Crystal; Case; Theory; Remark; Result
interstitial C near the interface of SiO2 on the polar faces of 4H-SiC (model 3); 0.6 Å into the amorphous SiO2 from interface 2, the C face, (000-1), of 4H-SiC against SiO2, bonded to 1 C + 1 O at charge +2, bonded to 1 C + 1 H + 1 O + 1 Si at charge -2; HSE06; "one site in one model; a metastable level; includes a wider rearrangement of the stack; the defect moves or rebonds away from this site; this method missed its lab check"; "ε(-1/-2) − E_VBM, 4H-SiC 3.07 eV; (-1/-2) level below E_C of 4H-SiC 0.06 eV; thermodynamic transition level ε(-1/-2) relative to the valence band maximum of amorphous SiO2 5.69 eV; E_CBM(a-SiO2) − ε(-1/-2) 1.78 eV"
interstitial O near the interface of Al2O3 on 4H-SiC(0001); 0.4 Å into the amorphous Al2O3 from interface 2, the C face, (000-1), of 4H-SiC against Al2O3, bonded to 1 C + 2 Si at charge +2, bonded to 1 Al + 1 C at charge -2; HSE06; "one site in one model; a metastable level; its depth differs with its charge; this method missed its lab check"; "ε(+2/+1) − E_VBM, 4H-SiC 0.84 eV; (+2/+1) level below E_C of 4H-SiC 2.29 eV; thermodynamic transition level ε(+2/+1) relative to the valence band maximum of amorphous Al2O3 3.25 eV; E_CBM(a-Al2O3) − ε(+2/+1) 2.19 eV"